DFT results

Zr4MoGa3 in I4/mcm, at 8 GPa; HSE12s; volume 17.7 Å³ per atom
Fe2ZnSi in P4/mmm, tetragonal, +4.5% [001] uniaxial strain; PET-OMat-S (machine-learned potential); volume 11.6 Å³ per atom